DFT results

When a (011) slab of Mn3O2Te [Ibam] is calculated with r2SCAN meta-GGA, the surface energy is 0.2 J m⁻².
When Au2VSb [I4/mmm] is calculated with r2SCAN+rVV10, the ΔEf is 0.0 eV/atom.
When FeRu [Pm-3m] is calculated with r2SCAN meta-GGA, the magnetic moment per atom is 0.0 μB/atom.
When Fe4Rh3Ir9 [Pm-3m] is calculated with r2SCAN meta-GGA, the average volume per atom is 14 Å3/atom.